{"compound": "diamond cubic Si", "space_group": "Fd-3m", "system": "carbon interstitial defect neighboring an oxygen interstitial defect (C_i–O_i), charge +1, spin 1/2, about Cs symmetry, nucleus: Si with 1 C at 1.81 Å and 3 Si at 2.34 to 2.39 Å, 1.81 Å from the atom with the most spin", "method": "r2SCAN on HSE06 geometries", "remark": "sensitive to the k-mesh", "Voronoi spin population of the atom [electrons]": 0.014}